{"compound": "krypton", "space_group": "Im-3m", "method": "LDA (VWN)", "remark": "doubtful: it includes the strain energy of another functional's geometry", "total energy relative to the hexagonal close-packed (A3) phase [meV atom⁻¹]": 0.49}